Calculated properties

crystal; symmetry; system; functional; remark; E_form [eV]
Ti2ZnAl; P4/mmm; neutral C interstitial, 32-atom cell, from the pure elements; WC; doubtful: it includes the strain energy of another functional's geometry; -0.71
TiLiNO; Pmmn, no. 59; v_Li[0] defect, 32-atom simulation cell, with respect to the elemental phases; SevenNet-0+D3(BJ) (machine-learned potential); -; 2.93
Cd3SSe2; P3m1; neutral S vacancy (site 1 of 2), 36-atom cell, from the pure elements; DFT-PBEsol; -; 2.81
ordered Mg0.5Zn1.5LaAl2; P-4m2, no. 115; v_Al[0] defect (site 3 of 3), 30-atom simulation cell, with respect to the elemental phases; DFT-r2SCAN; -; 1.01
ZrScSi; P4/nmm, no. 129; v_Zr[0] defect, 24-atom simulation cell, with respect to the elemental phases; DFT-r2SCAN; -; 1.76
NbC; P63/mmc; neutral C vacancy (site 1 of 2), 48-atom cell, Nb-rich; DFT-r2SCAN; -; -0.65
In5AlPSb5; P1; neutral P-on-Sb antisite (site 2 of 5), 36-atom cell, from the pure elements; DFT (LDA); doubtful: it includes the strain energy of another functional's geometry; 0.18
Ga5AuLa; P4/mmm, no. 123; La_Ga[0] defect (12-fold site), 28-atom simulation cell, with respect to the elemental phases; DFT-r2SCAN; -; -1.96
Zr8Bi; I4/mmm; neutral Bi interstitial, 27-atom cell, Zr-rich; DFT-PBEsol; -; 4.85
Cu2BaO3; Cmmm, no. 65; v_O[0] defect (3-fold site), 36-atom simulation cell, with respect to the elemental phases; DFT (LDA); doubtful: it includes the strain energy of another functional's geometry; 2.40
GaNb3C; Cmcm, no. 63; v_Nb[0] defect (15-fold site), 30-atom simulation cell, with respect to the elemental phases; DFT-PBEsol; -; 4.04
In3NiPt2La3; P31m, no. 157; Ni_Pt[0] defect, 27-atom simulation cell, with respect to the elemental phases; DFT-HSE06; doubtful: it includes the strain energy of another functional's geometry; 1.91
CrNaSe2; P-3m1, no. 164; Se_i[0] defect, 36-atom simulation cell, with respect to the elemental phases; DFT (LDA); doubtful: it includes the strain energy of another functional's geometry; 1.16
Ag2Cr3TaS8; R-3m; neutral Cr-on-Ag antisite, 28-atom cell, from the pure elements; PET-OMat-S (machine-learned potential); -; -0.04
Ga3AlP2Sb2; Cmm2; neutral Al vacancy, 32-atom cell, from the pure elements; DFT-PBEsol; -; 2.36
NiSn2; Fm-3m; neutral Ni interstitial, 24-atom cell, Ni-rich; DFT-PBEsol; -; 1.07
ordered Cd0.25Hg0.5Zn0.25Te; P-4m2, no. 115; Te_i[0] defect, 32-atom simulation cell, with respect to the elemental phases; DFT-PBEsol; -; 1.54
In2Sr8P; P-1, no. 2; v_Sr[0] defect (7-fold site), 33-atom simulation cell, with respect to the elemental phases; SOGGA; doubtful: it includes the strain energy of another functional's geometry; 1.64
Zn4YSr3; P4/mmm, no. 123; v_Zn[0] defect (5-fold site), 32-atom simulation cell, with respect to the elemental phases; optPBE-vdW; doubtful: it includes the strain energy of another functional's geometry; 1.23
PtSTe; C2/m, no. 12; Pt_Te[0] defect, 36-atom simulation cell, with respect to the elemental phases; rVV10; -; 1.16
HfSeTe; Cm; neutral Se vacancy (site 3 of 3), 27-atom cell, from the pure elements; optB88-vdW; doubtful: it includes the strain energy of another functional's geometry; 3.94
YAuO2; P63/mmc; neutral O interstitial, 32-atom cell, from the pure elements; DFT-r2SCAN; -; 0.06
ordered WS1.5Se0.5; Imm2, no. 44; H_i[0] defect, 24-atom simulation cell, with respect to the elemental phases; AM05; doubtful: it includes the strain energy of another functional's geometry; 1.33
V2MgO6; C2/m, no. 12; Va_Mg[0] defect, 54-atom simulation cell, with respect to the elemental phases; DFT-HSE06; doubtful: it includes the strain energy of another functional's geometry; 10.51
ZrBi2CaO6; R3, no. 146; v_O[0] defect (2-fold site), 30-atom simulation cell, with respect to the elemental phases; SevenNet-l3i5 (machine-learned potential); -; 4.63
AuY8Ge5; I-4, no. 82; Au_Ge[0] defect (site 1 of 2), 28-atom simulation cell, with respect to the elemental phases; DFT-r2SCAN; -; 1.02
Ir3Mg; I4/mmm, no. 139; v_Ir[0] defect (site 1 of 2), 32-site supercell, μ_Ir at the Ir-rich limit; PET-OMat-S (machine-learned potential); -; 2.27
CuIr2Zr; P4/mmm, no. 123; v_Cu[0] defect, 32-atom simulation cell, with respect to the elemental phases; DFT-HSE06; doubtful: it includes the strain energy of another functional's geometry; 2.19
Ba5TaN4F2; Amm2; neutral N interstitial, 36-atom cell, from the pure elements; PET-MAD-S 1.6 (machine-learned potential); -; -2.94
BiGaCo2Nb2; I-42d, no. 122; Nb_Ga[0] defect, 24-atom simulation cell, with respect to the elemental phases; DFT-PBEsol; doubtful; 3.13
CaSb2F12; C2, no. 5; v_F[0] defect (site 1 of 6), 45-atom simulation cell, with respect to the elemental phases; DFT (LDA); doubtful: it includes the strain energy of another functional's geometry; 4.21
ordered Ga0.6Al0.4P0.2As0.8; P1, no. 1; Al_As[0] defect (site 4 of 4), 30-atom simulation cell, with respect to the elemental phases; DFT-r2SCAN; doubtful; 2.96